| Compound | Functional | Remark | Thermochemical threshold energy at 0 K [eV] |
|---|---|---|---|
| gas-phase ion-pair formation e⁻ + SiMe(OH)2 → Si(OH)2⁺ + CH3⁻ + e⁻ | B2GP-PLYP-D3(BJ)//ωB97X-D3(BJ) | not checked against measurements | 10.74 |